DFT results

Si dangling bond (backed by two Si and one Ge) with added SH near the interface of HfO2/SiO2 on Si0.75Ge0.25(001) strained to Si, 0.5 Å below interface 1 on the Si0.75Ge0.25 side, top SiO2/Si0.75Ge0.25(001) interface; HISS (remark: one site in one model; the site was built around H, so may be tight; a lower structure may be missing; its depth differs with its charge; not checked against measurements); passivation reaction energy (negative if exothermic) exchanging atoms with orthorhombic S8 and H2 molecules (Fermi level at mid-gap of Si0.75Ge0.25): -2.00 eV; passivation reaction energy (negative if exothermic) from H2S, releasing 1/2 H2 (Fermi level at mid-gap of Si0.75Ge0.25): -1.50 eV
a C dangling bond (backed by three Si) with added SH near the interface of Al2O3 on 4H-SiC(0001), 1.1 Å into the 4H-SiC from interface 2, the C face, (000-1), of 4H-SiC against Al2O3; DFT-r2SCAN (remark: one site in one model; the site was built around H, so may be tight; a lower structure may be missing; the passivant also bonds to other atoms; a nearby site is lower; a lower state of another sort isn't counted; its depth differs with its charge; not checked against measurements); passivation reaction energy (negative if exothermic) exchanging atoms with orthorhombic S8 and H2 molecules (Fermi level at mid-gap of 4H-SiC): 2.01 eV; passivation reaction energy (negative if exothermic) from H2S, releasing 1/2 H2 (Fermi level at mid-gap of 4H-SiC): 2.29 eV